{"compound": "monoclinic W5Mo7", "space_group": "P2/m, No. 10", "system": "-1% (001) biaxial strain", "method": "MS2", "remark": "doubtful", "density of states within about 0.4 eV of the Fermi energy [states/eV per atom]": 0.527}